DFT results

Compound  Symmetry  Case  Theory  Remark  Result
Sc2S2Se  Immm  -  r²SCAN  -  volume 23 Å³ per atom
NiMo  P4/mmm  fixed MoIr cell  r²SCAN  doubtful: the cells may be in different spin or electronic states, so their differences needn't come from the stated change; without LO-TO splitting  highest zone-center phonon frequency 176 cm⁻¹
ZnNi2Nb  P4/mmm  -  HSE06  -  theoretical band gap 0.0 eV
NiFe2V  P4/mmm  under 2.5 GPa pressure  PET-OMat-S (machine-learned potential)  without LO-TO splitting  highest zone-center phonon frequency 290 cm⁻¹